Simulation summary

compound, space group, theory, remark, result, experimental value
AgGe, I4/mmm, the RPA on formation and cohesion (on r2SCAN's orbitals), -, formation energy by the RPA 0.54 eV per atom; cohesive energy by the RPA 2.77 eV per atom, -
CrB-type PrNi, -, the RPA on formation and cohesion (on r2SCAN's orbitals), -, formation energy by the RPA -0.32 eV per atom, formation enthalpy = -56.2 kJ/mol (CrB type)
In3O4, Fd-3m, the RPA on formation and cohesion (on r2SCAN's orbitals), from fcc In, formation energy by the RPA -1.64 eV per atom, -
Ti8C3N4, C2/m, the RPA on formation and cohesion (on r2SCAN's orbitals), from hcp Ti, formation energy by the RPA -1.38 eV per atom, -
ordered BeSn0.5Ge0.5P2, I-4, the RPA on formation and cohesion (on r2SCAN's orbitals), from white Sn, formation energy by the RPA -0.37 eV per atom, -
orthorhombic Sb2Se3, Pnma, the RPA on formation and cohesion (on r2SCAN's orbitals), -, formation energy by the RPA -0.27 eV per atom; cohesive energy by the RPA 2.79 eV per atom, "formation enthalpy = -127.7 kJ/mol (298 K), cohesive energy = 2.82 eV per atom (heats of formation)"
IrIn2, Fm-3m, the RPA on formation and cohesion (on r2SCAN's orbitals), from fcc In, formation energy by the RPA -0.215 eV per atom, -
Ca2YSe3, P-3m1, the RPA on formation and cohesion (on r2SCAN's orbitals), -, formation energy by the RPA -2.15 eV per atom; cohesive energy by the RPA 4.57 eV per atom, -